Mg1 Pd1 Sn3 [C2/m, No. 12] was studied in r2SCAN meta-GGA, where its density of states at the Fermi level with spin-orbit coupling equals 0.32 per eV per atom.
Within r²SCAN+rVV10, Au2 Sb1 Sr2 [C2/m, No. 12] is found to have a density of states at the Fermi level with spin-orbit coupling of 0.35 per eV per atom.